At the DFT-r2SCAN level, the (010) surface of SnZn₂GeN₄ in Pmn2₁, orthorhombic (Zn₂N₂-terminated, with SnGeN beneath) shows a half the trace of the surface stress tensor (tensile positive) of -0.6 N/m. At the DFT-r2SCAN level, a dilute Ta solute in L10 FePd in P4/mmm (remark: it replaces Fe) shows a ΔH_soln (at solute saturation) of 0.87 eV, a solute-induced volume change of 4.9 Å³ per solute atom and a μ_solute of -0.4 Bohr magnetons. At the r²SCAN+rVV10 level, the (010) surface of Ba2SiTe4 in P21/m (ending in Te over Ba2SiTe2) shows a half the trace of the surface stress tensor (tensile positive) of 0.0 N/m. According to r²SCAN+U, the (101̄) surface of CrSbP₂O₈ in P2₁/m, monoclinic (O-terminated, with 2 O beneath) has a local moment on the chromium atoms nearest the surface of 2.34 Bohr magnetons. According to r²SCAN+rVV10, WS₂ in P6₃/mmc, hexagonal has a monolayer electron affinity χ of 4.00 eV, a layer thickness between outermost atomic planes of 3.12 Å, a layer strain upon isolation from the bulk of 0.0 %, an interlayer distance in the bulk crystal of 6.31 Å and a distance of closest approach between atoms of different layers of 3.68 Å. At the r²SCAN+rVV10 level, KB5O6(OH)4·2H2O in Aea2 shows a layer thickness between outermost atomic planes of 5.62 Å, an interlayer distance in the bulk crystal of 5.54 Å and a distance of closest approach between atoms of different layers of 1.67 Å. At the DFT-HSE06 level, CdBr2 in R-3m shows a theoretical electronic band gap of a single layer of 4.57 eV. According to DFT-HSE06, Ge on Al's site next to interstitial H in α-Al2O3 in R-3c (remark: some electrons of Ge_Al(-3) may be the host's own) has a complex binding energy (energy cost of separating the pair) for Fermi level at the conduction band minimum of 0.15 eV. According to r²SCAN with HSE06 band edges, interstitial H (Hᵢ) in GaKH₄ in Pnma, orthorhombic has an unpaired electron number in the q = +1 state of 0.00, an unpaired electron number in the q = 0 state of 1 and an unpaired electron number in the q = -1 state of 0.00. At the r²SCAN+rVV10 level, the (011̄8) surface of InCdPS in R3m, rhombohedral (InCdPS-terminated, with InCdPS beneath, from the bulk band edges) shows an E_vac − E_CBM of 4.47 eV. According to DFT-r2SCAN, a neutral Ba vacancy (V_Ba) in orthorhombic Ba₂SiO₄ (4c position, (x, y, z) = (0.34, 0.25, 0.92), barium-rich environment) has a ΔEf of 9.28 eV. At the DFT-HSE06 level, a F–C defect pair (F_O–C_O) in monoclinic ZrO₂ in P2₁/c, monoclinic (remark: C_O–F_O(+7) may not be converged; C_O(+6) may not be converged) shows a complex binding energy (energy cost of separating the pair) for C_O[6+] + F_O[+] ⇌ (C_O–F_O)[7+] of -0.63 eV. According to DFT-r2SCAN, the (100) surface of Ga₃RuY in Pm3̄m, cubic (terminated by 4 Ga, with YRu₂ beneath and, on the other side, Y₂RuGa-terminated, with 4 Ga beneath) has a mean E_surf of 1.51 J/m2 and a directionally averaged mean tensile surface stress f of 1.4 N/m. At the DFT-r2SCAN level, the (100) surface of TbNiGa in Pnma (ending in Tb over Ga) shows a surface energy γ of 1.47 J/m2. At the r²SCAN with HSE06 band edges level, a Cu-on-Sc antisite defect (Cu_Sc) in ScCuSrS₃ in Cmcm, orthorhombic (remark: further charges may be stable) shows an unpaired electron number in the q = 0 state of 2, an unpaired electron number in the q = -1 state of 1 and an unpaired electron number in the q = -2 state of 0.00. According to DFT-HSE06, the (100) surface of MgCaGe in Pnma, orthorhombic (Ca-terminated, with Mg beneath, from the bulk band edges) has an E_vac − E_VBM of 2.11 eV. According to DFT-HSE06, N on S's site in K3PaSn2S6 in C2/m (site 4i at 0.26 0 0.71) has an acceptor level (-/0) above Ev of 0.02 eV and an acceptor level (-/0) below Ec of 2.04 eV. At the r²SCAN+U level, the (102) surface of BaYFe2O5 in P4/mmm (ending in half a plane of O over O and O, from the bulk band edges) shows an E_vac − E_VBM of 4.09 eV. At the DFT-r2SCAN level, a disordered solid solution of BₓNi₁₋ₓAs (x = 0.633) in F4̄3m, cubic shows an average magnitude of the local Ni spin moment (atomic spheres) of 0.10 Bohr magnetons. At the r²SCAN+rVV10 with HSE06 band edges level, Cl at the S position (Cl_S) in BaS₃ in P4̄2₁m, tetragonal (Wyckoff position 4e (0.18, 0.68, 0.48), at the chemical potential limit most favorable to the defect) shows a formation energy E_f of the defect with charge +1 for a Fermi level at the top of the valence band of 0.72 eV, a formation energy E_f of the defect with charge 0 for a Fermi level at the top of the valence band of 1.09 eV and a formation energy E_f of the defect with charge -1 for a Fermi level at the top of the valence band of 2.27 eV. At the DFT-r2SCAN level, the (001) surface of Fe₃Y₄B₆ in C2/m, monoclinic (terminated by a half layer of Fe, with 2 Y beneath) shows a half the trace of the surface stress tensor (tensile positive) of 0.6 N/m. According to DFT-r2SCAN, dilute vanadium at the Mo position in MoN in P6₃/mmc, hexagonal has a ΔH_soln (at solute saturation) of -0.35 eV and a solute-induced volume change of -3.2 Å³ per solute atom. According to DFT-r2SCAN, a dilute Sb dopant in orthorhombic Co₂Si (remark: it replaces Si; with a chemical potential of -0.96 eV for the replaced atom) has an impurity solution energy relative to its pure element of 1.40 eV. At the r²SCAN with HSE06 band edges level, O vacancy in NaLaMgTeO6 in P21/m (site 2e at 0.81 0.25 0.99) (remark: further charges may be stable; By its imaginary polar vibration the perfect crystal would distort at 0 K, and these numbers are for the undistorted form) shows a transition level (0/2+) above Ev of 2.73 eV and a transition level (0/2+) below Ec of 1.99 eV.